{"compound": "TiO2 anatase", "system": "coherently strained (001) film, biaxial ε_∥ = -3%, I41/amd symmetry", "method": "r²SCAN+rVV10", "remark": "not checked against measurements", "O character of the VBM": 0.98, "fraction of Ti character at the bottom of the conduction band": 0.98}